{"formula": "Sc2YInO6", "sg": "R3", "case": "+0.5% biaxial strain in the (0001) plane", "xc": "DFT-LDA", "remark": "doubtful", "hole mass (harmonic mean over directions) [m_e]": 2.529}
{"formula": "PdBr2", "sg": "C2/c", "xc": "DFT-LDA", "hole mass (harmonic mean over directions) [m_e]": 1.350}
{"formula": "Cs2SrV4O12", "sg": "P4/mmm", "case": "-3% uniaxial strain along [001]", "xc": "GLLB-SC", "hole mass (harmonic mean over directions) [m_e]": 3.423}
{"formula": "ordered AlP0.75As0.25", "sg": "P-4m2", "case": "+2.25% (001) biaxial strain, out-of-plane dimension fixed", "xc": "mBJ", "hole mass (harmonic mean over directions) [m_e]": 0.462}
{"formula": "TiSn3S8", "sg": "R-3m", "xc": "r²SCAN", "hole mass (harmonic mean over directions) [m_e]": 0.847}
{"formula": "Al2GaP2As", "sg": "P3m1", "case": "-3% biaxial strain in the (10-10) plane", "xc": "GGA-PBE", "hole mass (harmonic mean over directions) [m_e]": 0.215, "energy relative to the unstrained cell [meV/atom]": 20.16, "mean in-plane stress, positive in tension [GPa]": -5.044}
{"formula": "cristobalite-type BPO4", "sg": "I-4", "case": "+1% uniaxial strain along [100], other dimensions held", "xc": "r2SCAN+D4", "remark": "doubtful", "hole mass (harmonic mean over directions) [m_e]": 3.666}
{"formula": "KBiO2", "sg": "P4mm", "xc": "DFT-LDA", "hole mass (harmonic mean over directions) [m_e]": 1.374}
{"formula": "GeSi2", "sg": "Imma", "case": "P = 4.5 GPa", "xc": "GFN1-xTB (tight binding)", "remark": "doubtful: the gap is so narrow that the bands may be inverted", "hole mass (harmonic mean over directions) [m_e]": 0.216}
{"formula": "YCu2InO4", "sg": "C2/m", "case": "on the lattice of ScCu2InO4", "xc": "DFT-LDA", "remark": "doubtful", "hole mass (harmonic mean over directions) [m_e]": 3.659}
{"formula": "La2LuAlO6", "sg": "C2/m", "case": "[010] axis strained by -3.6%, remaining dimensions unchanged", "xc": "GGA-PBEsol", "remark": "doubtful", "hole mass (harmonic mean over directions) [m_e]": 1.250}
{"formula": "CsO", "sg": "Immm", "case": "+1% uniaxial strain along [001]", "xc": "WC", "hole mass (harmonic mean over directions) [m_e]": 1.526}
{"formula": "Si2GeO6", "sg": "C222", "case": "+1.6% (001) biaxial strain", "xc": "BLYP", "remark": "doubtful", "hole mass (harmonic mean over directions) [m_e]": 2.748}
{"formula": "K2Si2O5", "sg": "I4_1/a", "case": "-1% (110) biaxial strain", "xc": "PBE+D3", "remark": "doubtful", "hole mass (harmonic mean over directions) [m_e]": 5.091}
{"formula": "ordered Mg0.5Zn0.5S0.5Se0.5", "sg": "P3m1", "xc": "PBEsol+U", "hole mass (harmonic mean over directions) [m_e]": 0.451}
{"formula": "NiAs2", "sg": "C2/c", "xc": "DFT-LDA", "remark": "doubtful: the gap is so narrow that the bands may be inverted", "hole mass (harmonic mean over directions) [m_e]": 0.476}
{"formula": "tetragonal HfO2", "xc": "SCAN", "remark": "doubtful", "hole mass (harmonic mean over directions) [m_e]": 1.248}
{"formula": "In5GaTe2Se4", "case": "2D slab, -3% in-plane biaxial strain", "xc": "revPBE", "hole mass (harmonic mean over directions) [m_e]": 0.225}
{"formula": "KBiTi2O6", "sg": "P4/mmm", "case": "P = 10 GPa", "xc": "GGA-PBEsol", "remark": "doubtful", "hole mass (harmonic mean over directions) [m_e]": 1.474}
{"formula": "GeHfO4", "sg": "P2_1/c", "xc": "GGA-PBE", "hole mass (harmonic mean over directions) [m_e]": 1.862, "shear modulus (Hill average) [GPa]": 106.9, "Young's modulus (Hill average) [GPa]": 273.2, "Poisson's ratio (Hill average)": 0.277, "longitudinal speed of sound in a polycrystal [km/s]": 6.670}
{"formula": "TiSiO4", "sg": "Pmma", "case": "+1.5% (001) biaxial strain", "xc": "vdW-DF-cx", "remark": "doubtful", "hole mass (harmonic mean over directions) [m_e]": 1.311}
{"formula": "LuYO2F2", "sg": "R3m", "xc": "r²SCAN", "remark": "doubtful", "hole mass (harmonic mean over directions) [m_e]": 3.608}
{"formula": "ordered MoSe1.25Te0.75", "sg": "Pm", "xc": "PBE+D3(BJ)", "hole mass (harmonic mean over directions) [m_e]": 1.317, "shear modulus (Hill average) [GPa]": 39.07, "Young's modulus (Hill average) [GPa]": 93.43, "Poisson's ratio (Hill average)": 0.196}
{"formula": "In4GeO8", "sg": "C2/m", "xc": "GGA-PBEsol", "remark": "doubtful", "hole mass (harmonic mean over directions) [m_e]": 4.687}